Calculated properties

1. AlF6K2 [P-3m1]: PBEsol V/N 13.9 Å3/atom
2. PtSSe [P2/m]: rev-vdW-DF2 V/N 21.0 Å3/atom